Simulation summary

| compound | symmetry | case | functional | remark | result |
|---|---|---|---|---|---|
| wurtzite indium monoantimonide | - | sheared by +1.8% between the [1-100] and [0001] axes | r2SCAN | - | avg. NN distance rNN 2.833 Å; smallest first-neighbour distance of indium 2.832 Å; maximum distance from In to its first-shell neighbors 2.847 Å |
| tetragonal ZrMoN | P4/nmm | uniaxial [110] strain of +1%, laterally clamped | r2SCAN | - | avg. NN distance rNN 2.220 Å; smallest first-neighbour distance of molybdenum 2.193 Å; maximum distance from Mo to its first-shell neighbors 2.193 Å |
| monoclinic Zr2WS6 | C2/m | - | r2SCAN+rVV10 | doubtful: the cells may be in different spin or electronic states, so their differences needn't come from the stated change | avg. NN distance rNN 2.485 Å; mean W-site bond distance (CN = 6) 2.449 Å |
| tetragonal BaPdAlSi2 | I-4m2 | at the lattice parameters of CaPdAlSi2 | r2SCAN | - | avg. NN distance rNN 2.605 Å; mean Ba-site bond distance (CN = 16) 3.235 Å |
| Nb2Cr3Mo | R-3m | +1% biaxial strain in the (0001) plane, other dimensions held | r2SCAN | - | avg. NN distance rNN 2.648 Å; smallest first-neighbour distance of niobium 2.930 Å; maximum distance from Nb to its first-shell neighbors 3.088 Å |
| tetragonal Li2TlAsSe4 | I-42m | at the lattice parameters of Li2TlAsS4 | HSE06 | - | avg. NN distance rNN 2.448 Å; first-shell ⟨d⟩ at the Se site 2.299 Å |
| CuAgCdGeS2Te2 | C2 | on the lattice of CuAgCdSiS2Te2 | r2SCAN | - | avg. NN distance rNN 2.419 Å; mean Ge-site bond distance (CN = 2) 2.277 Å |
| rhombohedral La2SnN | R-3m | at the lattice parameters of Y2SnN | r2SCAN | - | avg. NN distance rNN 2.652 Å; mean La-site bond distance (CN = 3) 2.483 Å |
| tetragonal Tl2HgSiSe4 | I-42m | sheared by +1.2% between the [110] and [001] axes | HSE06 | - | avg. NN distance rNN 2.612 Å; smallest first-neighbour distance of thallium 3.360 Å; maximum distance from Tl to its first-shell neighbors 4.091 Å |
| Ga4PAsSb2 | P3m1 | on the lattice of In4PAsSb2 | r2SCAN | - | avg. NN distance rNN 2.657 Å; mean Ga-site bond distance (CN = 4) 2.724 Å |
| tetragonal CuZn2GaTe4 | I-42m | (100) plane strained biaxially by +1.6%, remaining dimensions unchanged | HSE06 | - | avg. NN distance rNN 2.653 Å; smallest first-neighbour distance of gallium 2.665 Å; maximum distance from Ga to its first-shell neighbors 2.665 Å |
| rhombohedral Sb4AlN5 | R3m | at the lattice parameters of In4AlN5 | r2SCAN | - | avg. NN distance rNN 2.076 Å; mean Sb-site bond distance (CN = 4) 2.311 Å |
| ferroelectric LiNbO3 | R3c | +2% biaxial strain in the (0001) plane, other dimensions held | r2SCAN | - | avg. NN distance rNN 1.931 Å; smallest first-neighbour distance of lithium 2.129 Å; maximum distance from Li to its first-shell neighbors 2.257 Å |
| monoclinic ordered Sr0.5Ca0.5GeSe2 | P2/m | (001) plane strained biaxially by +2.4%, remaining dimensions unchanged | r2SCAN | - | avg. NN distance rNN 2.950 Å; smallest first-neighbour distance of calcium 3.025 Å; maximum distance from Ca to its first-shell neighbors 3.036 Å |
| orthorhombic RhPt2Cu | Pmmm | at the lattice parameters of CoPt2Cu | PBEsol | - | avg. NN distance rNN 2.615 Å; mean Rh-site bond distance (CN = 12) 2.659 Å |
| β-V2O5 | P21/m | +2.4% uniaxial strain along [100], other dimensions held | r2SCAN+D3(BJ) | - | avg. NN distance rNN 1.690 Å; smallest first-neighbour distance of oxygen 1.560 Å; maximum distance from O to its first-shell neighbors 1.874 Å |
| orthorhombic Al2B3N4As | Imm2 | at the lattice parameters of Al2B3N4P | r2SCAN | - | avg. NN distance rNN 1.748 Å; mean As-site bond distance (CN = 4) 1.950 Å |
| tetragonal BaCuInSi2 | I-4m2 | at the lattice parameters of BaCuAlSi2 | r2SCAN | - | avg. NN distance rNN 2.652 Å; mean In-site bond distance (CN = 4) 2.597 Å |
| Mo3Ru4Al | Cmmm | on the lattice of Ta3Ru4Al | r2SCAN | - | avg. NN distance rNN 2.643 Å; first-shell ⟨d⟩ at the Mo site 2.860 Å |
| cubic Ba2RuZnO6 | Fm-3m | uniaxial [111] strain of +2%, laterally clamped | r2SCAN | not the ground state | avg. NN distance rNN 2.138 Å; smallest first-neighbour distance of oxygen 1.935 Å; maximum distance from O to its first-shell neighbors 2.126 Å |
| delafossite CuTaN2 | R-3m | on the lattice of NaTaN2 | r2SCAN | - | avg. NN distance rNN 2.207 Å; mean Cu-site bond distance (CN = 6) 2.485 Å |
| Ba2AuBi | Fm-3m | on the lattice of Ba2AuSb | r2SCAN | - | avg. NN distance rNN 3.579 Å; mean Bi-site bond distance (CN = 8) 3.579 Å |
| tetragonal Hf2Mo | I4/mmm | at the lattice parameters of Ti2Mo | r2SCAN | - | avg. NN distance rNN 2.709 Å; mean Hf-site bond distance (CN = 14) 2.971 Å |
| tetragonal VTe4 | P4/mcc | at the lattice parameters of TaTe4 | r2SCAN | - | avg. NN distance rNN 2.823 Å; mean V-site bond distance (CN = 8) 2.823 Å |
| tetragonal Ba2CdTe2F2 | P-4m2 | at the lattice parameters of Ba2ZnTe2F2 | HSE06 | - | avg. NN distance rNN 2.710 Å; mean Cd-site bond distance (CN = 4) 2.811 Å |
| Ga7NSb6 | I-4m2 | on the lattice of Ga7NAs6 | r2SCAN | - | avg. NN distance rNN 2.359 Å; mean Sb-site bond distance (CN = 4) 2.452 Å |
| ScNiGe | P63mc | on the lattice of ScNiSn | r2SCAN | - | avg. NN distance rNN 2.649 Å; mean Ge-site bond distance (CN = 10) 2.858 Å |
| chalcopyrite silver gallium ditelluride | - | sheared by +3.6% between the [100] and [001] axes | HSE06 | - | avg. NN distance rNN 2.677 Å; smallest first-neighbour distance of silver 2.797 Å; maximum distance from Ag to its first-shell neighbors 2.804 Å |
| tetragonal CoAg7 | I4/mmm | at the lattice parameters of CoPd7 | r2SCAN | - | avg. NN distance rNN 2.716 Å; mean Ag-site bond distance (CN = 12) 2.748 Å |
| rhombohedral ordered In0.375Ga0.625P0.25As0.75 | R3m | sheared by +3.6% between the [1-100] and [0001] axes | r2SCAN | - | avg. NN distance rNN 2.469 Å; smallest first-neighbour distance of phosphorus 2.368 Å; maximum distance from P to its first-shell neighbors 2.555 Å |
| tetragonal Ba2Y2LiAg3 | I4mm | uniaxial [001] strain of -1.5%, laterally clamped | r2SCAN | - | avg. NN distance rNN 3.170 Å; smallest first-neighbour distance of silver 3.039 Å; maximum distance from Ag to its first-shell neighbors 3.834 Å |
| NaGaO2 | I-42d | -3% biaxial strain in the (100) plane, other dimensions held | r2SCAN | - | avg. NN distance rNN 1.938 Å; smallest first-neighbour distance of gallium 1.830 Å; maximum distance from Ga to its first-shell neighbors 1.836 Å |